monoclinic ZrO2 (P21/c), (F_{O}–Ga_{Zr}) defect complex, charge 0, on the O site with 3 Zr at 2.05 to 2.16 Å, atom: F with 2 Zr at 2.19 to 2.26 Å, 1 Ga at 2.32 Å and 5 O at 2.59 to 2.80 Å, part of the defect | DFT (r2SCAN) | Bader charge of F (ground state): -0.80 e